First-principles data

Crystal; Case; Theory; Result
gaseous CrO2Cl⁺; singlet, cation of: chlorodioxochromium; ωB97X-D3(BJ); "Cr–O distance (center to ligand) 1.513 Å; Cr–Cl interatomic distance 2.041 Å; chlorine–chromium–oxygen angle 112 °; O–Cr–O angle 108 °"
gaseous CrOCl2; name: dichlorooxochromium; ωB97X-D3(BJ); "Cr–O interatomic distance 1.520 Å; Cr–Cl distance (center to ligand) 2.138 Å; Cl–Cr–Cl angle 120 °; chlorine–chromium–oxygen angle 120 °"